DFT results

A (0001)-oriented surface of rhombohedral InGaO$_{3}$ (R$\bar{3}$) (14.3 Å thick film) was studied in PET-OMat-S (machine-learned potential), where its specific surface energy equals 1.01 J/m^2.
Sb substituting for Te in Te2Se (P1) (1 in 18) was studied in TPSS, where its computed energy gap between occupied and unoccupied states equals 0.000 eV.
Within PBE, nitrogen-site oxygen (4-fold site) in rhombohedral CdSiN$_{2}$ (R3m) (1-in-14 replacement) is found to have an a-axis lattice constant of 3.158 Å, a lattice constant c of 17.50 Å, a mean nearest-neighbor distance d$_{NN}$ of the dopant site of 1.599 Å and a per-atom volume change ΔV/V$_{0}$ of 0.418 %.
monoclinic ordered Ba$_{0.75}$Sr$_{0.25}$Pb (Cm) was studied in PET-OMat-S (machine-learned potential), where its enthalpy of formation equals -0.58 eV atom⁻¹.
Within PET-OMat-S (machine-learned potential), tetragonal TiNbO$_{4}$ (I$\bar{4}$m2) is found to have a volume of 12.9 A^3/atom.
A (010)-oriented surface of orthorhombic TiTaNbMo$_{3}$ (Cmm2) (9.1 Å thick film) was studied in LDA, where its average nearest-neighbor distance ⟨d$_{NN}$⟩ equals 2.676 Å, its film thickness (nucleus to nucleus) equals 6.879 Å and its shortest interatomic distance equals 2.634 Å.
Within PBEsol, a neutral iridium vacancy in Ir (36-site supercell) is found to have an electronic density of states near the Fermi level (within about 0.4 eV) of 0.974 states/eV per atom.
thortveitite-type Sc$_{2}$Ge$_{2}$O$_{7}$ (C2/m) was studied in rigid-ion Morse (force field), where its volume equals 12.6 A^3/atom.